Computed values

crystal	symmetry	system	method	remark	result
Al4CdAs4S	R3m	-1% biaxial strain in the (10-10) plane	r²SCAN	without LO-TO splitting	top zone-centre optical mode 465 cm^-1
CuRh4	I4/m	-	HSE	-	theoretical electronic band gap 0.0 eV
Au3AgBr3I	Cm	-	GGA-PBEsol	-	theoretical electronic band gap 1.6 eV
MgAgSb (magnesium silver antimonide)	P63mc	-	DFT-LDA	-	near-Fermi-level density of states (DOS, window half-width ≈ 0.2 eV) 0.158 states/eV per atom
B4PAsSb2	Amm2	+1.5% biaxial strain in the (010) plane	r²SCAN	-	strain energy 6.614 meV atom⁻¹; average in-plane normal stress (+ tensile, − compressive) 4.585 GPa
Hf2Se (dihafnium selenide)	P63/mmc	-	optB88-vdW	-	near-Fermi-level density of states (DOS, window half-width ≈ 0.2 eV) 0.380 states/eV per atom
GaAl2MoSc2	C2/m	-	r²SCAN	-	a 9.205 Å; lattice parameter b 5.336 Å; c 5.333 Å; calculated density 4.811 g/cm3; mean nearest-neighbour distance 2.794 Å; β (conventional cell) 125.3 °
ordered MgS0.8Te0.2	I-4m2	+1% biaxial strain in the (001) plane	DFT-LDA	-	theoretical electronic band gap 1.6 eV
CuAgCl6	R-3	-	r²SCAN	without LO-TO splitting	top zone-centre optical mode 287 cm^-1
Ca3SeSi2C	Cmmm	-	GGA-PBEsol	-	ΔHf -0.5 eV per atom
Sc2Y2Si2N	I4/mmm	on the lattice of Y2Sc2Ge2N	GGA-PBEsol	-	phonon-limited basal-plane resistivity at 300 K 75.48 μΩ·cm; phonon-limited resistivity along the c axis at 300 K 92.70 μΩ·cm; EPC constant λ 0.420; electron mean free path (EMFP) at 300 K 2.743 nm
La2Bi2O4SeS	Pm	-	DFT-LDA	-	mixing enthalpy with respect to P21/m LaBiO2Se and P21/m LaBiO2S 3.139 meV atom⁻¹
Ni2RhTa	P4/mmm	-	SevenNet-l3i5 (machine-learned potential)	-	elastic modulus C44 85.88 GPa; ν_VRH 0.374; longitudinal sound velocity vl (polycrystalline) 5.118 km/s; transverse sound velocity vt of the polycrystalline aggregate 2.297 km/s; θD^el 324.8 K
ordered ZrSi0.5Ge0.5O4	I-4m2	-	HSE	-	theoretical electronic band gap 6.5 eV
HfVS4	P-6m2	-	rVV10	-	lowest zone-center optical phonon frequency (negative if imaginary) 23.24 cm^-1
ordered Mg0.25Cd0.25Zn0.5	I4/mmm	on the lattice of MgAuZn2	r²SCAN	without LO-TO splitting	top zone-centre optical mode 278 cm^-1